Simulation summary

Calculations on Cs₂LuYSi₂S₈ (C2) with r²SCAN yield a magnetic moment of 0.00 μB per atom. Calculations on an YRh₃(0001) slab (R-3m) with r²SCAN yield a work function of 2.95 eV.